Simulation summary

r²SCAN+rVV10 gives a lone Co adatom on the Cu-alloyed Ta(110) surface, with Cu in 25% of top-layer sites (remark: functionals disagree on its spin; the added element's arrangement is assumed) a distance to the nearest Ta atom (at the easiest hop's saddle) of 2.42 Å, a height above the clean surface's outermost atom (at the easiest hop's saddle) of 1.87 Å, a Bader charge (at the easiest hop's saddle) of -0.40 e and a magnitude of its Hirshfeld spin moment (at the easiest hop's saddle) of 1.85 μB.